Computed values

cubic Mo3 Rh1 [Pm$\bar{3}$n], fixed Nb$_3$Rh cell by r²SCAN → average nearest-neighbor distance 2.649 Å, average nearest-neighbor distance at the 14-coordinate Mo site 2.990 Å
Ca2FeCo3Si2P2 [C2], +2.4% biaxial strain in the (001) plane, other dimensions held by r²SCAN → average nearest-neighbor distance 2.382 Å, min. Fe–1NN distance 2.203 Å, longest Fe–neighbour distance in the first coordination sphere 2.248 Å
orthorhombic Sn1 Ta1 V1 [Imma], fixed TaVAl cell by r²SCAN → average nearest-neighbor distance 2.655 Å, average nearest-neighbor distance at the 6-coordinate Sn site 2.545 Å
K2NiF4-type Ba$_2$SnO$_4$, applied [001]–[100] shear of +1.5% by HSE → average nearest-neighbor distance 2.229 Å, min. O–1NN distance 2.058 Å, longest O–neighbour distance in the first coordination sphere 2.076 Å
trigonal ordered Ta$_{1.5}$Nb$_{0.5}$HfC$_3$ [P3m1], fixed Ta$_3$NbTi$_2$C$_6$ cell by r²SCAN → average nearest-neighbor distance 2.202 Å, average nearest-neighbor distance at the 6-coordinate Hf site 2.244 Å
tetragonal Mo5 Sb2 Ti1 [P$\bar{4}$m2], fixed TiV$_5$Sb$_2$ cell by r²SCAN → average nearest-neighbor distance 2.545 Å, average nearest-neighbor distance at the 14-coordinate Mo site 2.879 Å
B2 CoFe [Pm-3m], -3% biaxial strain in the (111) plane, other dimensions held by r²SCAN → average nearest-neighbor distance 2.392 Å, min. Fe–1NN distance 2.392 Å, longest Fe–neighbour distance in the first coordination sphere 2.458 Å
NaGaSTe [P-3m1], on the lattice of InGaSTe by r²SCAN+D3(BJ) → average nearest-neighbor distance 2.737 Å, average nearest-neighbor distance at the 4-coordinate Na site 3.059 Å
rhombohedral Ba4 F1 I1 N2 [R$\bar{3}$m], fixed Ba$_4$N$_2$FBr cell by r²SCAN → average nearest-neighbor distance 2.877 Å, average nearest-neighbor distance at the 6-coordinate I site 3.568 Å
trigonal Ba1 Mn1 O6 W1 [P312], +2% axial strain along [11$\bar{2}$0] at fixed cross-section by HSE → average nearest-neighbor distance 1.993 Å, min. Ba–1NN distance 2.703 Å, longest Ba–neighbour distance in the first coordination sphere 2.732 Å
hexagonal Pt1 Rh1 Zr1 [P6$_3$/mmc], fixed TiRhPt cell by r²SCAN → average nearest-neighbor distance 2.574 Å, average nearest-neighbor distance at the 11-coordinate Zr site 2.730 Å
tetragonal B7 N1 P6 [I$\bar{4}$m2], -3.6% axial strain along [001] at fixed cross-section by HSE → average nearest-neighbor distance 1.874 Å, min. P–1NN distance 1.904 Å, longest P–neighbour distance in the first coordination sphere 1.913 Å
rhombohedral ordered Sn$_{0.125}$Si$_{0.875}$ [R3], +4.5% biaxial strain in (0001), no Poisson relaxation by r²SCAN → average nearest-neighbor distance 2.415 Å, min. Si–1NN distance 2.352 Å, longest Si–neighbour distance in the first coordination sphere 2.703 Å
hexagonal C1 Ca1 F1 O3 Rb1 [P$\bar{6}$m2], fixed RbSrCO$_3$F cell by r²SCAN → average nearest-neighbor distance 1.847 Å, average nearest-neighbor distance at the 8-coordinate Ca site 2.591 Å
TiVI6 [P-31m], on the lattice of ZrVI6 by r²SCAN+D3(BJ) → average nearest-neighbor distance 2.774 Å, average nearest-neighbor distance at the 6-coordinate Ti site 2.770 Å
monoclinic B2 Y1 [C2/m], fixed YC$_2$ cell by r²SCAN → average nearest-neighbor distance 1.899 Å, mean first-shell distance at the B site 1.579 Å